Calculated properties

(1,5-cyclooctadiene)(ethylcyclopentadienyl)iridium adsorbed on bare Ir(111), coverage 0.63 per nm², intact; vdW-DF2 (remark: partly dissociated, with a bond stretched by over 18%); shortest bond length between adsorbate Ir and surface Ir: 2.71 Å